Crystal & Case & Method & Remark & Isotropic ²⁷Al hyperfine coupling a [MHz] & Axial ²⁷Al hyperfine coupling b (A∥ = a + 2b) [MHz] \\
\hline
theta-Al$_{2}$O$_{3}$ & F$_{\mathrm{O}}$–Hf$_{\mathrm{Al}}$, charge -1, spin 1/2, on the O site with 3 Al at a mean 1.83 Å and the Al site with 6 O at a mean 1.93 Å, about C1 symmetry, nucleus: Al with 3 O at 1.80 to 1.89 Å, 2.8 Å from the atom with the most spin & PBEsol on HSE06 geometries & the isotropic part lacks core polarization & 55.2 & 10.7 \\
aluminum nitride AlN & W$_{\mathrm{Al}}$ center, charge +2, spin 1/2, about Cs symmetry, nucleus: Al with 4 N at 1.85 to 1.99 Å, 3.05 Å from the atom with the most spin, mean of 2 alike & PBEsol on HSE06 geometries & the isotropic part lacks core polarization & 9.08 & 0.65 \\